Task: estimate the LAK on r2SCAN geometries result for a hydroxyl's H at interstitial H (charge -1; with two electrons trapped on metals) in amorphous In-Ga-Zn-O (In:Ga:Zn = 1:3:6) (remark: such values missed their lab check, which had only other elements; a learned potential made the glass; some sites may ionize in a larger cell; some sites include a lasting rearrangement of the glass; most sites are probably less stable than at charge +1).
Answer: size of the quadrupole coupling C_Q of ²H (mean over the 3 sites where its O is bonded to 1 In and 2 Zn) 0.243 MHz, size of the quadrupole coupling C_Q of ²H (mean over the 4 sites where its O is bonded to 2 Zn) 0.255 MHz and size of the quadrupole coupling C_Q of ²H (mean over the 4 sites where its O is bonded to 3 Zn) 0.260 MHz

Task: estimate the HSE06 on r2SCAN geometries result for an H on metal at interstitial H (charge -1) in indium zinc oxide (amorphous, 1 In per 2 Zn) (remark: such values missed their lab check, which had only other elements; a learned potential made the glass; some sites may ionize in a larger cell; some sites aren't minima in HSE06; some sites include a lasting rearrangement of the glass; most sites probably have a lower form).
Answer: size of the quadrupole coupling C_Q of ²H (mean over the 6 sites where it's bonded to 1 In and 2 Zn) 0.053 MHz and size of the quadrupole coupling C_Q of ²H (mean over the 6 sites where it's bonded to 2 Zn) 0.054 MHz

Q: What does LAK on r2SCAN geometries give for a hydroxyl's H at interstitial H (charge -1; with two electrons trapped on metals) in indium gallium oxide (amorphous, 1 In per 1 Ga) (remark: such values missed their lab check, which had only other elements; a learned potential made the glass; some sites may ionize in a larger cell; some sites aren't minima in HSE06; most sites include a lasting rearrangement of the glass; most sites are probably less stable than at charge +1)?
A: The size of the quadrupole coupling C_Q of ²H (mean over the 7 sites where its O is bonded to 3 In) is 0.236 MHz and the size of the quadrupole coupling C_Q of ²H (mean over the 7 sites where its O is bonded to 1 In and 1 Ga) is 0.234 MHz.

Task: estimate the DFT-r2SCAN result for an H on metal at an O vacancy holding two H (charge 0) in indium gallium oxide (amorphous, 1 In per 5 Ga) (remark: such values missed their lab check, which had only other elements; a learned potential made the glass; some sites include a lasting rearrangement of the glass).
Answer: size of the quadrupole coupling C_Q of ²H (mean over the 4 sites where it's bonded to 1 In and 1 Ga) 0.064 MHz

Task: estimate the HSE06 on r2SCAN geometries result for an H on metal at an O vacancy holding one H (charge -1; with two electrons trapped on metals) in amorphous In-Ga-Zn oxide (In:Ga:Zn = 10:1:1) (remark: such values missed their lab check, which had only other elements; a learned potential made the glass; most sites may ionize in a larger cell; some sites aren't minima in HSE06; some sites include a lasting rearrangement of the glass; most sites are probably less stable than at charge +1).
Answer: size of the quadrupole coupling C_Q of ²H (mean over 23 sites) 0.056 MHz, size of the quadrupole coupling C_Q of ²H (lowest of 23 sites) 0.035 MHz, size of the quadrupole coupling C_Q of ²H (highest of 23 sites) 0.085 MHz, scatter (1σ) of the size of the quadrupole coupling C_Q of ²H (over 23 sites) 0.013 MHz, size of the quadrupole coupling C_Q of ²H (mean over the 5 sites where it's bonded to 1 In) 0.056 MHz and size of the quadrupole coupling C_Q of ²H (mean over the 12 sites where it's bonded to 2 In) 0.051 MHz

Task: estimate the DFT-r2SCAN result for an H on metal at an O vacancy holding one H (charge -1; with two electrons trapped on metals) in indium zinc oxide (amorphous, 5 In per 1 Zn) (remark: such values missed their lab check, which had only other elements; a learned potential made the glass; most sites may ionize in a larger cell; some sites aren't minima in HSE06; most sites are probably less stable than at charge +1).
Answer: size of the quadrupole coupling C_Q of ²H (mean over 13 sites) 0.052 MHz, size of the quadrupole coupling C_Q of ²H (lowest of 13 sites) 0.020 MHz, size of the quadrupole coupling C_Q of ²H (highest of 13 sites) 0.077 MHz and scatter (1σ) of the size of the quadrupole coupling C_Q of ²H (over 13 sites) 0.018 MHz

Q: What does LAK on r2SCAN geometries give for an H on metal at an O vacancy holding one H (charge -1; with two electrons trapped on metals) in gallium zinc oxide (amorphous, 1 Ga per 2 Zn) (remark: such values missed their lab check, which had only other elements; a learned potential made the glass; some sites may ionize in a larger cell; some sites include a lasting rearrangement of the glass; most sites are probably less stable than at charge +1)?
A: The size of the quadrupole coupling C_Q of ²H (mean over the 3 sites where it's bonded to 1 Zn) is 0.073 MHz and the size of the quadrupole coupling C_Q of ²H (mean over the 9 sites where it's bonded to 2 Zn) is 0.058 MHz.

Q: What does HSE06 on r2SCAN geometries give for an H on metal at an O vacancy holding two H (charge +2) in amorphous In-Ga-Zn oxide (In:Ga:Zn = 3:1:1) (remark: such values missed their lab check, which had only other elements; a learned potential made the glass; some sites include a lasting rearrangement of the glass)?
A: The size of the quadrupole coupling C_Q of ²H (mean over 8 sites) is 0.054 MHz, the size of the quadrupole coupling C_Q of ²H (lowest of 8 sites) is 0.031 MHz, the size of the quadrupole coupling C_Q of ²H (highest of 8 sites) is 0.073 MHz and the scatter (1σ) of the size of the quadrupole coupling C_Q of ²H (over 8 sites) is 0.016 MHz.